Simulation summary

With r²SCAN+rVV10, we obtain for CF2 on the bare (11-20) face of 4H-SiC (not dissociated, surface concentration 0.93E14 cm-2) (remark: at best metastable, as a reacted form is lower in r2SCAN+rVV10) a net Bader charge on the adsorbate of -0.67 e and a vacuum level shift on adsorption of 0.20 eV.

With LC-ωPBE, we obtain for an As dangling bond (backed by one Al, one Ga and one In) near the interface of Al2O3 on As-terminated In0.5Ga0.5As(001) (1.0 Å into the In0.5Ga0.5As from interface 2, the lower As-terminated (001) face of In0.5Ga0.5As against Al2O3, total charge 0, reaction: As• + H2O → As-OH + H) (remark: one path at one site in one model; the dangling bond's spin starts on another atom; a route with other bond changes is lower; the released atom ends up bonded, not free; an end point may not be fully relaxed; the climb out of an intermediate well exceeds this barrier; more than one step, with one saddle converged; HSE06 and r2SCAN have different tops; not checked against measurements) a reverse barrier of 0.07 eV.